crystal, symmetry, system, theory, "bulk resistivity × MFP, c direction [10⁻¹⁶ Ω m²]", strain-induced change in total energy [meV/atom], applied uniaxial stress (σ > 0 for tension) [GPa]
L11 PtCu, R-3m, +3% uniaxial strain along [0001], PBEsol, 12.25, 9.970, 7.703